DFT results

With DFT (r2SCAN), we obtain for BiTh₂O₂ (space group #139) a magnetic moment per atom of 0.20 Bohr magnetons per atom. With DFT (r2SCAN), we obtain for Ta2W7 (space group P-1) a magnetic moment per atom of 0.00 Bohr magnetons per atom. Calculations on Mn₄AlBi₄ (space group #87) with DFT (r2SCAN) yield a magnetic moment per atom of 1.68 Bohr magnetons per atom. Calculations on Sc2B3C (space group Imm2) with DFT (r2SCAN) yield a magnetic moment per atom of 0.00 Bohr magnetons per atom. With r²SCAN+U, we obtain for Eu2Mo3O12 (space group Pba2) (remark: the magnetic order is undecided) a magnetic moment per atom of 0.71 Bohr magnetons per atom. With DFT (r2SCAN), we obtain for NaTaW₂N₄ (space group #194) a magnetic moment per atom of 0.00 Bohr magnetons per atom. Calculations on SrSn₂Se₅ (space group #55) with r²SCAN+rVV10 yield a magnetic moment per atom of 0.00 Bohr magnetons per atom. Calculations on YSc(BO3)2 (space group R-3) with DFT (r2SCAN) yield a magnetic moment per atom of 0.00 Bohr magnetons per atom. Calculations on HgGa₂O₄ (space group #227) with HSEsol yield a magnetic moment per atom of 0.00 Bohr magnetons per atom. Calculations on SnGe₂S₆ (space group #43) with r²SCAN+rVV10 yield a magnetic moment per atom of 0.00 Bohr magnetons per atom. With DFT (r2SCAN), we obtain for Ti₃Au₄C₂ (space group #194) a magnetic moment per atom of 0.00 Bohr magnetons per atom. With DFT (r2SCAN), we obtain for Y6HfTcSi8O28 (space group P1) (remark: the magnetic order is undecided) a magnetic moment per atom of 0.11 Bohr magnetons per atom. With DFT (r2SCAN), we obtain for Sn₂(CN₂)₃ (space group #167) a magnetic moment per atom of 0.00 Bohr magnetons per atom. Calculations on PdTi₅Si₁₂O₃₆ (space group #5) with r²SCANh yield a magnetic moment per atom of 0.00 Bohr magnetons per atom. Calculations on EuY2Sc2HfO8(O2)2 (space group Cm) with DFT (r2SCAN) (remark: the magnetic order is undecided) yield a magnetic moment per atom of 0.00 Bohr magnetons per atom. With hybrid DFT (HSE06), we obtain for LiReN₂ (space group #194) a magnetic moment per atom of 0.00 Bohr magnetons per atom. Calculations on tin telluride (SnTe) (space group #87) with r²SCANh yield a magnetic moment per atom of 0.00 Bohr magnetons per atom. Calculations on potassium bismuthate (KBiO₃) (space group #148) with HSEsol yield a magnetic moment per atom of 0.00 Bohr magnetons per atom. With DFT (r2SCAN), we obtain for LiLaYTaO₆ (space group #7) a magnetic moment per atom of 0.00 Bohr magnetons per atom. Calculations on Ti₂InAs₂O (space group #140) with DFT (r2SCAN) yield a magnetic moment per atom of 0.00 Bohr magnetons per atom. With DFT (r2SCAN), we obtain for KLiBaCaH₆ (space group #216) a magnetic moment per atom of 0.00 Bohr magnetons per atom. Calculations on zinc titanium nitride (ZnTiN₂) (space group #6) with r²SCAN+rVV10 yield a magnetic moment per atom of 0.00 Bohr magnetons per atom. With DFT (r2SCAN), we obtain for ZrCoNiGaAl4 (space group I4mm) (remark: the magnetic order is undecided) a magnetic moment per atom of 0.00 Bohr magnetons per atom. Calculations on Nd₃SmPa₄O₁₆ (space group #115) with DFT (r2SCAN) (remark: 4f moments left out) yield a magnetic moment per atom of 0.00 Bohr magnetons per atom. With hybrid DFT (HSE06), we obtain for pyrochlore Sc2Si2O7 (space group Fd-3m) a magnetic moment per atom of 0.00 Bohr magnetons per atom. Calculations on LaAgPd₅ThS₈ (space group #47) with DFT (r2SCAN) yield a magnetic moment per atom of 0.00 Bohr magnetons per atom. With DFT (r2SCAN), we obtain for Co₃SiN₄ (space group #31) a magnetic moment per atom of 0.00 Bohr magnetons per atom. With DFT (r2SCAN), we obtain for HfTi₂O₃ (space group #189) a magnetic moment per atom of 0.00 Bohr magnetons per atom. Calculations on La₃ThRu₆Os₂ (space group #166) with DFT (r2SCAN) yield a magnetic moment per atom of 0.00 Bohr magnetons per atom. Calculations on BaPr₂NiO₅ (space group #127) with DFT (r2SCAN) (remark: 4f moments left out) yield a magnetic moment per atom of 0.00 Bohr magnetons per atom. With DFT (r2SCAN), we obtain for NaAc₃CdO₆ (space group #160) a magnetic moment per atom of 0.00 Bohr magnetons per atom. Calculations on Y₈CdMn₇O₂₄ (space group #2) with r²SCAN+U yield a magnetic moment per atom of 0.68 Bohr magnetons per atom.